Calculations on Cd₄Te₃Se (P-43m, No. 215) with bond-order (force field) yield a CdTe–CdSe mixing energy (F-43m endmembers as reference) of 9.449 meV atom⁻¹.

With PBE, we obtain for Cd₄TeSe₃ (P-43m, No. 215) a CdTe–CdSe mixing energy (F-43m endmembers as reference) of 10.85 meV atom⁻¹.